Simulation summary

Compound	Symmetry	Case	Method	Result	expt.
LiNbO3-type zinc metatitanate	-	zinc-site aluminum, dopant: Al, 25%	HSE06 hybrid DFT	theoretical widest gap near the Fermi level 3.752 eV; theoretical gap between filled and empty levels 0.305 eV; net spin moment of the cell 1 μB; largest spin moment on one atom 0.574 μB	undoped ZnTiO3 (R-3): band gap 3.1 eV
HfTiN	Cmmm	-	MACE-MPA-0 (machine-learned potential)	lowest optical phonon at the zone centre (negative if imaginary) 63.17 cm⁻¹	-
LiSr₃AsO₆	R3̄c	-	DFT (PBEsol)	formation energy -2.47 eV/atom	-
Cr3Te2Se	P-6m2	(11-20) surface, 5.7 Å film	DFT (PBE)	density of states within about 0.2 eV of the Fermi level 0.351 states/eV per atom; spin polarisation near the Fermi level 97.39 %; largest spin moment on one atom 4.334 μB	-
PtCu₅	P3̄m1	copper-site iron (site 3 of 3), dopant: Fe, 20%	DFT (PBEsol)	lattice constant a 2.573 Å; lattice constant c 12.45 Å; mean distance from the doped site to its 12 nearest neighbours 2.528 Å; change in volume per atom -1.931 %	-
TiSn₃O₈	P3m1	-	optB88-vdW	theoretical band gap 2.14 eV	-
hexagonal Laves phase zirconium dialuminide	-	aluminum-site cadmium (site 1 of 2), on 1 of 24 sublattice sites	revTPSS	density of states within about 0.4 eV of the Fermi level 0.412 states/eV per atom	-
hexagonal lanthanum sesquioxide	P3̄m1	(0001) facet, 12.1 Å thick	DFT (PBEsol)	surface energy 0.77 J/m2	-